Computed values

The (100) surface of HfVGe (P4/nmm) (11.0 Å film) was studied in r2SCAN meta-GGA, where its γ$_{surf}$ equals 2.6 J m⁻².
Within rev-vdW-DF2, the (0001) surface of Au (R-3m) (7.1 Å film) is found to have a mean density of states in a window of roughly ±0.2 eV centred on E$_F$ of 0.330 states/eV per atom.